Calculated properties

Co₃CuAl₂ (#99) by PBEsol → computed bandgap 0.0 eV
ScBi₂SeS₃Cl (#8) by r2SCAN → computed bandgap 1.9 eV
Zn₂InPN₄ (#31) by HSE06 → computed bandgap 2.9 eV
Cs₂RuO₂Cl₄(101) surface (#139), 11.6 Å thick film by HISS+SOC → computed bandgap 4.0 eV
HfTiNbSn (P4mm), (110) surface, 9.9 Å film by HSE06 → computed bandgap 0.0 eV
ordered Cs₂AgP₀.₅As₀.₅ (#38) by HLE16 → computed bandgap 1.9 eV
nickel digermanide(311) surface (#225), 8.5 Å thick film by PBEsol → computed bandgap 0.0 eV
CaV₂B₆ (#71) by HSE06 → computed bandgap 0.0 eV
HfTaAu (P4/nmm), (100) surface, 10.3 Å film by HSE06 → computed bandgap 0.0 eV
CoNbGe₂(100) surface (#129), 7.4 Å thick film by HSE06 → computed bandgap 0.0 eV
ordered In₀.₇₅Ga₀.₂₅S (#8) by rev-vdW-DF2 → computed bandgap 0.7 eV
Au₉Cu₂Ag (#65) by HISS → computed bandgap 0.0 eV
LaAu(001) surface (#62), 11.8 Å thick film by HSE06 → computed bandgap 0.0 eV
MgScHf (P4/nmm), (100) surface, 7.9 Å film by HSE06 → computed bandgap 0.0 eV
TlAsTe2 (R3m), (11-20) surface, 6.2 Å film by HSE06 → computed bandgap 1.1 eV [experiment: bulk TlAsTe2 (amorphous): optical gap = 0.62 eV (300 K)]
TiSnSe₂Te₂ (#10), freestanding sheet, N = 2 layers by HSE06+D3(BJ) → computed bandgap 0.0 eV
ordered ScZrSe₁.₅S₁.₅ (#6) by HSE06 → computed bandgap 0.0 eV
ordered Mg₀.₂₅Hg₀.₂₅Zn₀.₅Te (#82) by GLLB-SC → computed bandgap 1.6 eV
B19 MoRh by HSE03 → computed bandgap 0.0 eV [experiment: MoRh (phase not stated): band gap = 0 eV (a metal, no gap)]
CoGa3 (P42/mnm), (100) surface, 6.2 Å film by MS2 → computed bandgap 0.0 eV [experiment: bulk CoGa3 (tetragonal, P42/mnm): band gap = 0 eV (a metal, no gap)]
ZrRuRhGa (F-43m), (110) surface, 4.4 Å film by HSE06 → computed bandgap 0.0 eV
RbSb₂(110) surface (#12), 8.0 Å thick film by HSE06 → computed bandgap 1.0 eV
Ti₂Ni₃Si₄ (#164) by HSE06 → computed bandgap 0.0 eV
double perovskite strontium cobalt tungstate(100) surface (#87), 11.0 Å thick film by LDA (remark: not the ground state) → computed bandgap 0.0 eV
ordered Hf₀.₈Zr₀.₂S₂ (#12), freestanding sheet, N = 2 layers by HSE06+D3 → computed bandgap 2.0 eV
perovskite YGaO₃(100) surface, 11.1 Å thick film by LDA → computed bandgap 2.7 eV
Sn₂GeC (#115) by PBEsol → computed bandgap 0.0 eV
RhPtGe2 (Pmn21), (100) surface, 9.1 Å film by r2SCAN+rVV10 → computed bandgap 0.0 eV
Rb₂PdH₂(001) surface (#139), 19.0 Å thick film by HISS → computed bandgap 1.8 eV
Au₂Ag₇Ga₂(010) surface (#12), 8.0 Å thick film by vdW-DF-C09 → computed bandgap 0.0 eV
Sc₃InCr₂O₁₂ (#38) by evGW0@PBEsol → computed bandgap 4.4 eV
SrTl₃, slab cut parallel to the (111) plane, roughly 8 angstroms thick by HSE06 → computed bandgap 0.0 eV